Simulation summary

ωB97M-V/SMD//B3LYP-D4 with 12 explicit outer waters run on aqueous [Ru(NH3)4(OH)(H2O)]⁺, octahedral, singlet finished: total intrinsic atomic orbital charge on the outer waters = -0.04 e
ωB97M-V/SMD//B3LYP-D4 with 12 explicit outer waters run on aqueous [Ni(CH2N5)(OH)(H2O)4] complex, octahedral, triplet, ligand bound by 1 ring N; ligand, in any protonation state: 5-aminotetrazolate finished: total intrinsic atomic orbital charge on the outer waters = -0.14 e
ωB97M-V/SMD//B3LYP-D4 with 12 explicit outer waters run on ScF(OH)(H2O)4⁺ (aq), octahedral, singlet finished: total intrinsic atomic orbital charge on the outer waters = 0.45 e
ωB97M-V/SMD//B3LYP-D4 with 12 explicit outer waters run on aqueous [Cu(C6H15NO3)(H2O)]⁺, roughly tetrahedral, singlet, ligand bound by 2 alcohol OH and 1 amine N, protonated at alcohol O and coordinated alcohol O ×2; ligand, in any protonation state: triethanolamine finished: total intrinsic atomic orbital charge on the outer waters = 0.13 e
ωB97M-V/SMD//B3LYP-D4 with 12 explicit outer waters run on [Cu(C3H2O4)2(H2O)]3− in water, T-shaped, singlet, ligand bound by 2 carboxyl O; ligand, in any protonation state: malonate finished: total intrinsic atomic orbital charge on the outer waters = -0.84 e
ωB97M-V/SMD//B3LYP-D4 with 12 explicit outer waters run on aqueous [IrCl3(H2O)3]⁺, octahedral, doublet finished: total intrinsic atomic orbital charge on the outer waters = 0.62 e
ωB97M-V/SMD//B3LYP-D4 with 12 explicit outer waters run on aqueous [Ge(H3SiO4)(OH)3] complex, tetrahedral, singlet, ligand bound by 1 O, protonated at O ×3; ligand, in any protonation state: silicate finished: total intrinsic atomic orbital charge on the outer waters = 0.24 e
ωB97M-V/SMD//B3LYP-D4 with 12 explicit outer waters run on aqueous [Sr(SO4)(H2O)7] complex, capped square antiprismatic, singlet, ligand bound by 2 sulfuryl O; ligand, in any protonation state: sulfate finished: total intrinsic atomic orbital charge on the outer waters = -0.13 e